We ran r2SCAN with HSE06 band edges on V_Ga in ordered Ga0.75Al0.25N [Cm] (Wyck. 2a, frac. coords. 0.25 0 0.58) and found that its number of unpaired electrons in the +3 charge state is 0.00, its number of unpaired electrons in the +1 charge state is 0.00, its number of unpaired electrons in the 0 charge state is 3, its number of unpaired electrons in the -1 charge state is 2, its number of unpaired electrons in the -2 charge state is 1 and its number of unpaired electrons in the -3 charge state is 0.00.